Simulation summary

Ag$_{2}$Te$_{3}$ (space group Fdd2, #43) by hybrid DFT (HSE06) -> calculated band gap 0.00 eV
FePt$_{5}$ (space group C2/m, #12) by DFT (r2SCAN) -> log moment slope with log volume 0.38, hydrostatic bulk modulus 251 GPa
Ba$_{3}$CaLa$_{2}$Cu$_{6}$O$_{13}$ (space group Cm, #8) by DFT (r2SCAN) -> distance to the next valence band of its spin 0.11 eV
Ni$_{2}$CuGa (space group Fm-3m, #225) by DFT (r2SCAN) -> nearest neighbours (Ni–Cu) 2.45 Å, nearest neighbours (Ni–Ga) 2.45 Å
Rh$_{3}$PdSn$_{4}$ (space group Pm, #6) by DFT (r2SCAN) -> bulk modulus 123 GPa
ZnMnSi$_{2}$O$_{6}$ (space group C2/c, #15) by r2SCAN+U -> elastic constant (C44) 68.1 GPa, elastic constant (C55) 51.7 GPa, elastic constant (C66) 59.4 GPa, elastic constant (C15) 22.0 GPa, elastic constant (C25) 19.0 GPa, elastic constant (C35) 23.9 GPa
BaLaAgS$_{3}$ (space group C2/m, #12) by r2SCAN+rVV10 -> electron effective mass 0.50 m_e
monoclinic neodymium aluminum borate (space group No. 15) by DFT (r2SCAN) -> shear modulus 87.6 GPa, Young's modulus 229 GPa, Poisson ratio 0.31, density 4.15 g/cm³, hydrostatic bulk modulus 189 GPa, universal anisotropy index 0.57 [experiment: NdAl3(BO3)4 (huntite, R32): density 4.15 g/cm³ (from lattice constants)]